Computed values

Within SevenNet-0 (machine-learned potential), the (11-20) surface of MgZn4S5 [R3m] (5.8 Å film) is found to have a surface energy of 0.50 J/m².